DFT results

Q: What does HSE06@PBE give for a N-on-O substitution (NO) (site 1 of 3) in GeSi2O6 (C2, #5) (4.17% N) (remark: doubtful)?
A: The calculated largest eigenvalue gap in the neighborhood of the Fermi level is 3.081 eV.

Task: estimate the PBEsol result for InGa2AlO6 (R3).
Answer: calculated largest eigenvalue gap in the neighborhood of the Fermi level 2.190 eV and calculated occupied-unoccupied gap 2.190 eV